DFT results

* adsorbate-free cubic-phase TaN(100) with structural distortion, surface Ta atom (bonded to 5 N, and to Cl of the adsorbate; 0.6 Å below the adsorbate-free surface's top heavy atom; one of 2 alike) beside intact adsorbed BCl3, 0.65 nm⁻² coverage: RPBE ΔSCF on r2SCAN+rVV10 geometries (remark: its lab check passed, but had no case like this; the thin slab distorts; the surface is metastable, as it has a lower form; the slab is probably too thin, so it may be 0.4 eV off; its calibration, in a metal, may not carry over; a bond of the surface opens) core-level Ta 4f7/2 binding energy (from the Fermi level, calibrated to one measured line) 23.74 eV
* clean Ta(110) surface, surface Ta atom (bonded to H and 10 Ta, and to N of the adsorbate; 0.1 Å above the adsorbate-free surface's top heavy atom) beside the adsorbed product of the step NH2* → NH* + H* (earlier: NH2 is adsorbed alone), 0.81 nm⁻² coverage: RPBE ΔSCF on r2SCAN+rVV10 geometries (remark: the product may have lower forms) core-level Ta 4f7/2 binding energy (from the Fermi level, calibrated to one measured line) 22.17 eV, core-level Ta 4f7/2 binding-energy shift (relative to the substrate's own line) 0.61 eV
* hydroxylated α-cristobalite SiO2(101) (single silanols, 4.9 OH/nm²), Ta atom (in a molecule with no bond to the surface; bonded to 5 N) of intact adsorbed Ta(NMe2)5, 0.61 nm⁻² coverage: PBEsol ΔSCF on r2SCAN+rVV10 geometries (remark: its lab check passed, but had no case like this; its calibration, in a metal, may not carry over; at best metastable, as a reacted form is lower; less sure for a transition metal in a compound) core-level Ta 4f7/2 binding energy (from the vacuum level of the adsorbate-free surface, calibrated to one measured line) 28.91 eV
* bare monoclinic ZrO2(-111), Ta atom (bonded to 5 Cl, and to O of the surface) of intact adsorbed TaCl5, coverage 0.75 per nm²: r2SCAN ΔSCF on r2SCAN+rVV10 geometries (remark: its lab check passed, but had no case like this; its calibration, in a metal, may not carry over; less sure for a transition metal in a compound) core-level Ta 4f7/2 binding energy (from the vacuum level of the adsorbate-free surface, calibrated to one measured line) 31.94 eV
* hydroxylated anatase TiO2(001), with 4.7 terminal OH per nm², Ta atom (in C10H31N5Ta; bonded to 5 N, and to O of the surface) of reacted Ta(NMe2)5 (turned into C10H31N5Ta (with H from the slab, on O)), coverage 0.78 per nm²: HSE06 ΔSCF on r2SCAN+rVV10 geometries (remark: its lab check passed, but had no case like this; the real surface's full reconstruction is left out; its calibration, in a metal, may not carry over; other products may be lower; less sure for a transition metal in a compound) core-level Ta 4f7/2 binding energy (from the vacuum level of the adsorbate-free surface, calibrated to one measured line) 29.83 eV
* clean Ir(111) surface, Ta atom (bonded to 4 N, and to Ir of the surface) of intact adsorbed Ta(NtBu)(NEt2)3, 0.63 nm⁻² coverage: RPBE ΔSCF on r2SCAN+rVV10 geometries (remark: its lab check passed, but had no case like this; its calibration, in a metal, may not carry over; less sure for a transition metal in a compound) core-level Ta 4f7/2 binding energy (from the Fermi level, calibrated to one measured line) 23.68 eV